Q: What does HSE06 give for the (001) surface of LiAlH4 (space group I41/a) (13.0 Å film)?
A: The EA is 1.9 eV.

Q: What does HSE06+D3 give for a 2D form of HfSn2S3Se3 (space group R3) (3 layers) (remark: doubtful)?
A: The EA is 5.4 eV.

Task: estimate the PBEsol result for the (100) facet of LaCuS2 (space group Pnma) (14.3 Å film).
Answer: EA 3.4 eV

Task: estimate the PBEsol result for the (11-20) facet of Ga3BN2P2 (space group P3m1) (5.0 Å film).
Answer: EA 4.4 eV

Task: estimate the r²SCAN result for the (010) facet of CsAsH2 (space group Cm) (8.9 Å film).
Answer: EA 1.3 eV

Q: What does SOGGA give for the (10-10) facet of SnSiGe2 (space group P-3m1) (3.6 Å film, hydrogen-capped)?
A: The EA is 3.5 eV.

Task: estimate the r2SCAN+D3(BJ) result for a 2D form of CdBr2 (cadmium(II) bromide) (space group P63mc) (4 layers).
Answer: EA 4.0 eV

Task: estimate the r²SCAN result for the (110) facet of Al2SiSe (space group I-42d) (10.1 Å film).
Answer: EA 4.5 eV

Q: What does r²SCAN give for the (110) facet of TiGeO4 (space group C2/m) (10.5 Å film)?
A: The EA is 4.7 eV.

Task: estimate the r2SCAN+D3(BJ) result for a sheet of AgHS (space group Aem2) (4 layers).
Answer: EA 3.4 eV

Task: estimate the TPSS result for the (010) facet of RbAgH2Br4 (space group I222) (12.1 Å film).
Answer: EA 2.6 eV

Task: estimate the vdW-DF3-opt2 result for the (100) surface of Ba2SrS3 (space group Immm) (11.0 Å film).
Answer: EA 2.4 eV

Q: What does r²SCAN give for the (100) facet of BeZnSn2As4 (space group I-4) (11.4 Å film)?
A: The EA is 4.0 eV.

Task: estimate the PBEsol result for the (010) surface of CdZn4Se2Te3 (space group Cm) (8.5 Å film).
Answer: EA 3.7 eV

Q: What does LDA give for the (010) surface of MgCdSeTe (space group Cc) (8.8 Å film)?
A: The EA is 4.0 eV.

Task: estimate the SG4 result for the (100) facet of SrCu2SiS4 (space group I-42m) (6.1 Å film).
Answer: EA 3.2 eV

Q: What does HLE16 give for the (100) facet of Zn5S3Se2 (space group Imm2) (7.7 Å film)?
A: The EA is 4.1 eV.

Task: estimate the MS0 result for the (11-20) surface of RbNbCl6 (space group R-3) (9.4 Å film).
Answer: EA 5.0 eV

Task: estimate the SCAN result for a 2D form of PbAt2 (space group P63mc) (4 layers).
Answer: EA 4.0 eV

Task: estimate the r²SCAN result for the (001) facet of LiO (lithium peroxide) (space group Pnma) (12.3 Å film).
Answer: EA 2.0 eV

Q: What does HSE06 give for the (100) facet of Y2Sc3GaN6 (space group C2/m) (6.9 Å film)?
A: The EA is 1.7 eV.

Task: estimate the HISS result for the (001) surface of BaTeS3 (space group Pnma) (16.5 Å film).
Answer: EA 2.5 eV

Task: estimate the PBEsol result for the (11-20) facet of Ce2N2Se (space group P-3m1) (3.9 Å film).
Answer: EA 3.2 eV

Q: What does r²SCAN give for the (001) facet of BaH4O2Br2 (space group C2/c) (7.6 Å film)?
A: The EA is 1.6 eV.